Calculated properties

formula	system	method	remark	result
amorphous In-Ga oxide (In:Ga = 2:1)	In atom (bonded to 6 O; 3.38 Å from the defect) at an O vacancy holding one H (charge +1; as H on metal; the missing O was bonded to 2 In and 1 Ga; nearest metals Ga at 1.9 Å, In at 2.3 Å, In at 2.6 Å, In at 3.2 Å and In at 3.4 Å)	LAK on r2SCAN geometries	such values missed their lab check, which had only other elements; a learned potential made the glass	¹¹⁵In quadrupolar coupling constant C_Q -197 MHz
a-In-Zn-O (cation ratio In:Zn = 5:1)	In atom (bonded to 6 O; 3.44 Å from the defect) at interstitial H (charge -1; as H on metal; nearest metals In at 1.9 Å, In at 2.0 Å, Zn at 2.7 Å, In at 3.2 Å and In at 3.4 Å)	r²SCAN	such values missed their lab check, which had only other elements; a learned potential made the glass; usually not the lowest form at this charge	¹¹⁵In quadrupolar coupling constant C_Q 165 MHz; η (EFG) 0.86
a-In-Zn-O (cation ratio In:Zn = 2:1)	In atom (bonded to 5 O; 3.34 Å from the defect) at an O vacancy holding one H (charge +1; as H on metal; the missing O was bonded to 3 In; nearest metals In at 1.7 Å, In at 2.0 Å, In at 3.3 Å, Zn at 3.5 Å and In at 3.6 Å)	LAK on r2SCAN geometries	such values missed their lab check, which had only other elements; a learned potential made the glass; includes a lasting rearrangement of the glass	¹¹⁵In quadrupolar coupling constant C_Q -213 MHz